Crystal; Space group; System; Theory; Remark; Substitutional energy [eV]
IrO4Ru; Cmmm; oxygen-site chlorine (next to 2 Ir and 1 Ru), substitution level 1/16; GGA-PBEsol; -; 2.8
hexagonal Cu3P; -; phosphorus-site sulfur, substitution level 1/6; HSE; doubtful: it includes the strain energy of another functional's geometry; 0.7